## triclinic ScSeS (space group P-1)
AM05 results
remark: doubtful: it includes the strain energy of another functional's geometry
energy of formation: -1.55 eV per atom

## cubic Ir7Ga (space group Fm-3m)
DFT-LDA results
density of states within about 0.4 eV of the Fermi level: 0.862 states/eV per atom

## monoclinic Mg2Cd2ZnTe5 (space group Cm), arsenic-on-tellurium substitution (site 1 of 5), 1/15 substitution
DFT-LDA results
remark: doubtful: it includes the strain energy of another functional's geometry
substitution energy: 1.66 eV

## WTi3O8 (space group Immm)
DFT (r2SCAN) results
density of states within about 0.4 eV of the Fermi level: 0.396 states/eV per atom
spin polarisation near the Fermi level: 55.20 %
largest spin moment on one atom: 0.586 μB